{"formula": "SrNiAuCd", "sg": "No. 160", "case": "under biaxial strain of +3% in the (11-20) plane", "xc": "PBEsol", "remark": "without LO-TO splitting", "highest zone-center phonon [cm-1]": 204}
{"formula": "Ba3Sc4O9", "sg": "No. 148", "xc": "HSE06", "computed band gap [eV]": 5.09}
{"formula": "Rh4As4Se3S", "sg": "Cm", "xc": "r2SCAN", "lattice constant a [Å]": 9.724, "lattice constant b [Å]": 7.453, "lattice constant c [Å]": 7.645, "density [g/cm³]": 7.565, "mean distance to the nearest neighbour [Å]": 2.420, "β of the conventional cell [°]": 129.0}
{"formula": "AgSn2", "sg": "No. 140", "xc": "TPSS", "density of states within about 0.4 eV of the Fermi level [states/eV per atom]": 0.409}
{"formula": "Rb2K2SeS", "sg": "No. 31", "case": "under biaxial strain of -0.5% in the (010) plane", "xc": "r2SCAN", "remark": "without LO-TO splitting", "highest zone-center phonon [cm-1]": 191}
{"formula": "Cs4TeSe", "sg": "No. 123", "xc": "r2SCAN", "remark": "doubtful", "hole mass (harmonic mean over directions) [m_e]": 2.218}
{"formula": "La3MgN", "sg": "No. 123", "xc": "r2SCAN", "volume [Å³/atom]": 27.0}
{"formula": "Ge9C", "sg": "R3m", "case": "-0.8% uniaxial strain along [0001]", "xc": "r2SCAN+rVV10", "density of states within about 0.2 eV of the Fermi level [states/eV per atom]": 0.064, "energy relative to the unstrained cell [meV/atom]": 0.728, "uniaxial stress, positive in tension [GPa]": -1.438}
{"formula": "SnGe3S2Se2", "sg": "No. 160", "xc": "PBEsol", "bulk modulus [GPa]": 49}
{"formula": "Mg3BN3", "sg": "No. 123", "case": "under 4 GPa", "xc": "r2SCAN", "change in volume [%]": -2.919}
{"formula": "BaIrSiO6", "sg": "No. 149", "case": "+2% [11-20] uniaxial strain", "xc": "r2SCAN", "density of states within about 0.2 eV of the Fermi level [states/eV per atom]": 0.202, "spin polarisation near the Fermi level [%]": 62.45, "largest spin moment on one atom [μB]": 1.257, "energy relative to the unstrained cell [meV/atom]": 2.745, "uniaxial stress, positive in tension [GPa]": 3.193}
{"formula": "AgGaI4", "sg": "No. 82", "xc": "PBEsol", "lowest optical phonon at the zone centre (negative if imaginary) [cm⁻¹]": 26.98, "mean electronic relative permittivity": 4.727, "long-wavelength refractive index (mean over directions)": 2.174, "birefringence (extraordinary less ordinary index)": 0.077}
{"formula": "WNi3", "sg": "P63/mmc", "xc": "PBEsol", "remark": "without LO-TO splitting", "highest zone-center phonon [cm-1]": 271}
{"formula": "SnCd4Se2Te3", "sg": "No. 8", "case": "at the lattice parameters of SnGe4Se2Te3", "xc": "r2SCAN", "computed band gap [eV]": 0.00}
{"formula": "Ga2AlPN2", "sg": "Imm2", "xc": "PBEsol", "remark": "without LO-TO splitting", "highest zone-center phonon [cm-1]": 605}
{"formula": "MgCdZn2O4", "sg": "No. 119", "case": "+3% (001) biaxial strain, out-of-plane dimension fixed", "xc": "LDA", "computed band gap [eV]": 0.44}